orthorhombic F2HK3 (space group Immm) was studied in HSE06, where its calculated energy gap equals 5.37 eV.
triclinic Cl4GaZn (space group P-1) was studied in r2SCAN+SOC, where its valence-band spin splitting Δv equals 0.00 meV, its valence-band spin-splitting constant equals 0.00 eV Å, its spin splitting of the conduction band equals 0.00 meV and its SOC-induced spin-splitting parameter α (conduction band) equals 0.00 eV Å.
Within r²SCAN, tetragonal Cu4Sc3Zr (space group P4/mmm) is found to have an average Bader charge of Sc of 1.49 e, an average Bader charge of Zr of 1.25 e and an average Bader charge of Cu of -1.43 e.
C8H12N2NiO4S2 (space group P21) was studied in r2SCAN+rVV10, where its Pugh ratio (K/G) equals 1.67, its P-wave velocity VP equals 3.93 km s⁻¹, its transverse sound velocity equals 2.27 km s⁻¹, its Debye-averaged speed of sound equals 2.52 km s⁻¹, its θD equals 350 K and its κph,min equals 1.0 W/(m·K).